With r²SCAN, we obtain for hexagonal Cd3Gd [P63/mmc, No. 194] an incompressibility of 61 GPa. Calculations on monoclinic V2CoSrNa2O8 [P21/c, No. 14] with r2SCAN+U yield a NN V–O separation of 1.68 angstrom, a NN Co–O separation of 2.02 angstrom, a NN Na–O separation of 2.27 angstrom and a NN Sr–O separation of 2.52 angstrom. With r²SCAN, we obtain for orthorhombic Zn3ZrMg [Cmcm, No. 63] a modulus of elasticity in shear of 45.6 GPa, a Young's modulus (Y) of 116 GPa, a lateral contraction ratio ν of 0.27, a calculated density of 5.98 g/cm^3, a modulus of hydrostatic compression of 85.1 GPa and an A_U of 0.85. Calculations on monoclinic Ga3Sr2Si2 [C2/m, No. 12] with r²SCAN yield an unscreened plasma frequency of 3.70 eV, a r.m.s. Fermi speed of 5.83 ×10⁵ m/s, a bulk resistivity × electron mean free path of 22.0 ×10⁻¹⁶ Ω m², an ω_p,min of 2.95 eV, a plasma frequency along the direction where it is highest of 4.19 eV and a best-axis ρλ of 18.0 ×10⁻¹⁶ Ω m². With r²SCAN, we obtain for tin-119 Mössbauer spectra of orthorhombic SnAl2MgBa [Imm2, No. 44] a Sn IS vs. CaSnO3 or SnO2 of 1.87 mm/s, an electric quadrupole splitting at the tin nucleus of 1.26 mm/s, a Sn-site V_zz of -15.1 ×10²¹ V/m² and a tin electric field gradient (EFG) asymmetry parameter of 0.16. With r2SCAN+rVV10, we obtain for CsKHgS2 [Cmme] an E above hull of 51 meV atom⁻¹, an E_coh of 2.69 eV atom⁻¹, a calculated density of 4.33 g/cm^3 and a heat of formation with spin-orbit effects included of -0.986 eV atom⁻¹. Calculations on tetragonal SnNi9Ge2 [P4/mmm, No. 123] with r²SCAN yield a worst-axis ρ_0λ of 39.4 ×10⁻¹⁶ Ω m² and a degree of spin polarization of the current of 8 %. Calculations on monoclinic FeNa2IO6 [P21/c, No. 14] with r²SCAN yield an effective mass of electrons at an angle of 10° to [10−1] of 0.92 m_e, a m_e*[010] of 1.1 m_e and an effective mass of electrons at an angle of 26° to [101] of 1.1 m_e. With r²SCAN, we obtain for tetragonal ZnPd3Sr2Sb4 [P-4m2, No. 115] an average Bader charge of Sr of 1.44 e, an average Bader charge of Pd of -0.70 e, an average Bader charge of Zn of 0.25 e and an average Bader charge of Sb of -0.25 e. With r2SCAN+rVV10, we obtain for triclinic C24H20N2O10Pb2 [P-1, No. 2] a number of electrons in occupied 2p states per N atom of 3.6, a N 2p-band center vs. VBM (occupied states) of -2.86 eV, a number of electrons in occupied 1s states per H atom of 0.6, a H 1s-band center vs. VBM (occupied states) of -4.96 eV, a number of electrons in occupied 6s states per Pb atom of 1.9 and a Pb 6s-band center vs. VBM (occupied states) of -5.33 eV. With r²SCAN, we obtain for monoclinic Ni5Ce2B4 [C2/m, No. 12] an elastic constant C44 of 64.2 GPa, an elastic constant C55 of 42.2 GPa, an elastic constant C66 of 109 GPa, an elastic constant C15 of 28.0 GPa, an elastic constant C25 of -5.4 GPa and an elastic constant C35 of 6.8 GPa. Calculations on monoclinic RuSc2Na2O6 [C2/m, No. 12] with r²SCAN yield a m_e* of 19.00 m_e.